Computed values

Formula; Symmetry; Case; Method; Result; observed
HfTi₂MoSi₄; Pmm2, #25; -; MACE-MPA-0 (machine-learned potential); lowest zone-center optical phonon frequency (negative if imaginary) -67.96 1/cm; -
Ti8C5; R-3m; at 12 GPa; GGA-PBE; "a 6.018 Å; unit cell dimension c 14.52 Å; calculated density 4.847 g/cm³; ⟨dNN⟩ 2.085 Å; minimum first-shell distance around Ti 2.077 Å; maximum first-shell bond length around titanium 2.121 Å"; Ti8C5 (trigonal ordered, R-3m) at ambient pressure: a = 6.115, c = 14.9 Å